DFT results

Crystal, System, Functional, Remark, Energy relative to the polar Pca21 film [meV per formula unit]
antipolar orthorhombic (Pbca) ZrO2 with Sn on 6.25% of the cation sites, "clamped to the polar phase's (001) plane at +2% biaxial strain, in its own lowest orientation, one quasi-random Zr30Sn2O64 cell", PBEsol, not checked against measurements, -10.2
"Al-doped m-HfO2 (P21/c), 12.5 cat% Al, with 3.12% compensating O vacancies", "on a (001) polar-phase template at -2% epitaxial strain, in its own energetically favored orientation, one Hf28Al4O62 quasirandom configuration", LDA, not checked against measurements; a more distorted form of the stress-free polar phase is lower, -74.0
"P42/nmc-phase Hf0.5Zr0.5O2 whose cation sites are 3.12% Sr and whose O sites are 1.56% vacant, the vacancies compensating the dopant", "on a (111) polar-phase template at -2% epitaxial strain, in its own energetically favored orientation, one Zr16Hf15SrO63 quasirandom configuration", HSE06 on r2SCAN+rVV10 geometries, "the same calculation in r2SCAN+rVV10 missed its lab check; the tetragonal cell is distorted, and is tetragonal only on average", 10.0
"barium-doped Hf0.5Zr0.5O2 in the polar Pca2_1 phase, Ba on 3.12% of cation sites with compensating V_O on 1.56% of O sites", "on a (111) polar-phase template at +3% epitaxial strain, in its own energetically favored orientation, one Zr16Hf15BaO63 quasirandom configuration", HSE06 on r2SCAN+rVV10 geometries, not checked against measurements, 0.0
polar orthorhombic (Pca21) HfO2 with Nd on 6.25% of the cation sites and compensating vacancies on 1.56% of the O sites, "clamped to the polar phase's (001) plane at 0% biaxial strain, in its own lowest orientation, one quasi-random Hf30Nd2O63 cell", PBEsol, not checked against measurements, 0.0
"gadolinium-doped HfO2 in the polar Pca2_1 phase, Gd on 6.25% of cation sites with compensating V_O on 1.56% of O sites", "on a (001) polar-phase template at -1% epitaxial strain, in its own energetically favored orientation, one Hf30Gd2O63 quasirandom configuration", LDA, not checked against measurements, 0.0
noncentrosymmetric orthorhombic Pca2₁ polymorph of ZrO2, "epitaxially strained to the (101) plane of the polar phase at +1% biaxial strain, in its own lowest-energy orientation", HSE06 on r2SCAN+rVV10 geometries, not checked against measurements, -0.6
"lanthanum-doped ZrO2 in the polar Pca2_1 phase, La on 6.25% of cation sites with compensating V_O on 1.56% of O sites", "on a (001) polar-phase template at +2% epitaxial strain, in its own energetically favored orientation, one Zr30La2O63 quasirandom configuration", r2SCAN, not checked against measurements, -13.8
"Mg-doped m-Hf0.5Zr0.5O2 (P21/c), 6.25 cat% Mg, with 3.12% compensating O vacancies", "on a (111) polar-phase template at -2% epitaxial strain, in its own energetically favored orientation, one Hf15Zr15Mg2O62 quasirandom configuration", PBEsol, not checked against measurements; the monoclinic phase is strongly distorted, -8.4
non-polar orthorhombic (Pbcn) HfO2 with Al on 6.25% of the cation sites and Nb on 6.25% of the cation sites, "clamped to the polar phase's (001) plane at 0% biaxial strain, in its own lowest orientation, one quasi-random Hf28Al2Nb2O64 cell", r2SCAN, not checked against measurements, 21.8
"P42/nmc-phase ZrO2 whose cation sites are 6.25% Ga and whose O sites are 1.56% vacant, the vacancies compensating the dopant", "on a (111) polar-phase template at 0% epitaxial strain, in its own energetically favored orientation, one Zr30Ga2O63 quasirandom configuration", r2SCAN+rVV10, this method missed its lab check, -3.1
"Y/Ta-codoped HfO2 in the antipolar Pbca phase, 6.25 cation% Y and 6.25 cation% Ta", "on a (001) polar-phase template at +2% epitaxial strain, in its own energetically favored orientation, one Hf28Y2Ta2O64 quasirandom configuration", r2SCAN+rVV10, not checked against measurements, -24.4
"La-doped m-HfO2 (P21/c), 6.25 cat% La, with 1.56% compensating O vacancies", "on a (001) polar-phase template at 0% epitaxial strain, in its own energetically favored orientation, one Hf30La2O63 quasirandom configuration", r2SCAN+rVV10, not checked against measurements, -12.6
antipolar orthorhombic Pbca Hf0.5Zr0.5O2 with a barium cation fraction of 6.25% and a compensating oxygen-vacancy concentration of 3.12% of O sites, "on a (001) polar-phase template at -2% epitaxial strain, in its own energetically favored orientation, one Hf15Zr15Ba2O62 quasirandom configuration", PBEsol, not checked against measurements, -49.6
"barium-doped ZrO2 in the polar Pca2_1 phase, Ba on 6.25% of cation sites with compensating V_O on 3.12% of O sites", "on a (001) polar-phase template at +2% epitaxial strain, in its own energetically favored orientation, one Zr30Ba2O62 quasirandom configuration", PBEsol, not checked against measurements, -17.1
"Y-doped m-HfO2 (P21/c), 12.5 cat% Y, with 3.12% compensating O vacancies", "on a (111) polar-phase template at +2% epitaxial strain, in its own energetically favored orientation, one Hf28Y4O62 quasirandom configuration", HSE06 on r2SCAN+rVV10 geometries, not checked against measurements, 17.7
antipolar orthorhombic (Pbca) ZrO2 with In on 6.25% of the cation sites and compensating vacancies on 1.56% of the O sites, "clamped to the polar phase's (111) plane at +2% biaxial strain, in its own lowest orientation, one quasi-random Zr30In2O63 cell", HSE06 on r2SCAN+rVV10 geometries, not checked against measurements, 6.2
"La/Nb-codoped HfO2 in the antipolar Pbca phase, 6.25 cation% La and 6.25 cation% Nb", "on a (001) polar-phase template at +2% epitaxial strain, in its own energetically favored orientation, one Hf28La2Nb2O64 quasirandom configuration", HSE06 on r2SCAN+rVV10 geometries, not checked against measurements, -5.0
"Hf0.5Zr0.5O2, orthorhombic Pbca, antipolar, V_O site fraction 3.12%, uncompensated", "on a (111) polar-phase template at 0% epitaxial strain, in its own energetically favored orientation, one Hf16Zr16O62 quasirandom configuration", r2SCAN, not checked against measurements, -14.5
"P42/nmc-phase HfO2 whose cation sites are 6.25% Y and whose O sites are 1.56% vacant, the vacancies compensating the dopant", "on a (111) polar-phase template at -2% epitaxial strain, in its own energetically favored orientation, one Hf30Y2O63 quasirandom configuration", HSE06 on r2SCAN+rVV10 geometries, "the same calculation in r2SCAN+rVV10 missed its lab check; the tetragonal cell is distorted, and is tetragonal only on average", 5.1
"P42/nmc-phase ZrO2 whose cation sites are 12.5% La and whose O sites are 3.12% vacant, the vacancies compensating the dopant", "on a (001) polar-phase template at +2% epitaxial strain, in its own energetically favored orientation, one Zr28La4O62 quasirandom configuration", r2SCAN, "the same calculation in r2SCAN+rVV10 missed its lab check; the polar phase is strongly distorted; the tetragonal cell is distorted, and is tetragonal only on average", -28.8
polar orthorhombic (Pca21) HfO2 with Er on 6.25% of the cation sites and compensating vacancies on 1.56% of the O sites, "clamped to the polar phase's (001) plane at +2% biaxial strain, in its own lowest orientation, one quasi-random Hf30Er2O63 cell", HSE06 on r2SCAN+rVV10 geometries, not checked against measurements, -11.9
"strontium-doped ZrO2 in the polar Pca2_1 phase, Sr on 6.25% of cation sites with compensating V_O on 3.12% of O sites", "on a (001) polar-phase template at 0% epitaxial strain, in its own energetically favored orientation, one Zr30Sr2O62 quasirandom configuration", PBEsol, not checked against measurements, 0.0
P42/nmc tetragonal HfO2:N (3.12% of anion sites) with charge-compensating V_O (1.56% of O sites), "epitaxially matched to polar-phase (001) at 0% in-plane biaxial strain, oriented to minimize its own energy, Hf32O61N2 cell", r2SCAN+rVV10, "this method missed its lab check; the tetragonal cell is distorted, and is tetragonal only on average", 59.8